zinc-blende HgSe, under biaxial strain of -3% in the (111) plane
functional: MS1
E_strain: 14.19 meV/atom
average in-plane stress (tensile positive): -2.518 GPa

Zr4RuAlN2 (space group P-6m2)
functional: DFT (PBEsol)
remark: without LO-TO splitting
maximum zone-center phonon frequency (no LO-TO splitting): 512 cm-1

Na2La4Ta2S11O (space group No. 1)
functional: HSE06 hybrid DFT
calculated bandgap: 2.25 eV

YGaH6 (space group No. 166)
functional: GAM
volume per atom: 9.2 Å3/atom

La2Ga3C (space group No. 44)
functional: PET-OMAD-S (machine-learned potential)
arithmetic mean of the Voigt and Reuss shear moduli: 36.20 GPa
Hill-averaged Young's modulus: 93.48 GPa
ν (Hill average): 0.291
longitudinal acoustic velocity (polycrystalline average): 4.231 km s⁻¹
aggregate shear-wave velocity V_S: 2.296 km s⁻¹
elastic-constant Debye temperature T_D: 280.4 K

SnHgTeSe (space group Cm)
functional: DFT-LDA
volume per atom: 30.6 Å3/atom

V2SbS (space group No. 160)
functional: DFT (PBEsol)
density of states within about 0.2 eV of the Fermi energy: 1.101 states/eV per atom
average Fermi velocity: 2.487 10⁵ m/s
arithmetic mean of the Voigt and Reuss shear moduli: 42.94 GPa
Hill-averaged Young's modulus: 116.5 GPa
elastic stiffness constant C11: 198.6 GPa
elastic stiffness constant C12: 101.0 GPa

BaCaOSe (space group P63mc)
functional: HSE06 hybrid DFT
calculated minimum direct band gap: 3.923 eV
harmonic mean of the directional hole effective masses: 1.308 m_0
arithmetic mean of the Voigt and Reuss shear moduli: 18.91 GPa
Hill-averaged Young's modulus: 49.84 GPa
elastic stiffness constant C11: 67.87 GPa
elastic stiffness constant C12: 34.02 GPa

V2Rh3 (space group No. 71), at a pressure of 4 GPa
functional: DFT (PBEsol)
volume per atom: 13.1 Å3/atom

SnMoS4 (space group No. 6)
functional: HSE06+D3(BJ)
remark: without LO-TO splitting
maximum zone-center phonon frequency (no LO-TO splitting): 405 cm-1

WNiPd3 (space group No. 8)
functional: SevenNet-0 (machine-learned potential)
formation energy from the elements: -0.08 eV per atom

Ga2AlIn4P7 (space group No. 44)
functional: HSE06 hybrid DFT
frequency of the highest optical mode at Γ in the computed cell: 435.4 cm-1
mixing energy relative to Ga2Al5P7 and Ga2In5P7 in the Imm2 structure: -0.729 meV/atom

Mn3Si4 (space group No. 139)
functional: r2SCAN meta-GGA
a: 2.869 Å
cell parameter along the c axis: 18.39 Å
ρ_calc: 6.082 g cm⁻³
mean distance to the closest neighbouring atom: 2.357 Å

RhAsSe (space group P213), at 20 GPa
functional: TASK
calculated bandgap: 1.43 eV

ZrTiPt (space group No. 74)
functional: DFT (PBEsol)
remark: without LO-TO splitting
maximum zone-center phonon frequency (no LO-TO splitting): 331 cm-1

Ba2Sc2O5 (space group No. 12), fixed Ba2In2O5 cell
functional: HSE06 hybrid DFT
calculated minimum direct band gap: 5.363 eV